{"compound": "F on O's site in amorphous InGaZnO4", "system": "at an O site originally bonded to Ga at 1.89 Å, Ga at 1.89 Å, In at 2.20 Å", "method": "DD-PBE0", "remark": "a learned potential made the glass; not checked against measurements; one site in one model; one of its charges may have a lower form; includes a lasting rearrangement of the glass", "(1+/1−) thermodynamic transition level below the conduction band edge [eV]": -0.37}